We ran DFT (r2SCAN) on a (110)-oriented surface of Al₂₆BP₂₇ (F4̄3m) and found that its surface energy is 1.03 J m⁻². When a (311)-oriented surface of normal spinel Al₂MgO₄ is calculated with DFT (r2SCAN) (remark: may be polar), the surface energy is 2.04 J m⁻². Experimentally, Al2MgO4 (spinel, Fd-3m) has a mean surface energy of 1.8 J/m² (surface enthalpy, derived indirectly, oxide melt solution calorimetry). We ran DFT (r2SCAN) on a (001)-oriented surface of NbAgK₂S₄ (Fddd) and found that its surface energy is 0.13 J m⁻². We ran r2SCAN+rVV10 on the (110) surface of defect chalcopyrite CdGa2Te4 (I-4) (remark: may be polar) and found that its surface energy is 0.54 J m⁻². When a (022̄1)-oriented surface of SnLiBr₃ (R3c) is calculated with r2SCAN+rVV10, the surface energy is 0.22 J m⁻². When the (105) surface of Nd5Ir2Pb (I4/mcm) is calculated with DFT (r2SCAN), the surface energy is 0.93 J m⁻². We ran r2SCAN+rVV10 on the (111) surface of Ti2C (Fd-3m) and found that its surface energy is 2.65 J m⁻². When a (001)-oriented surface of MoV₂Ti (Immm) is calculated with DFT (r2SCAN), the surface energy is 2.39 J m⁻².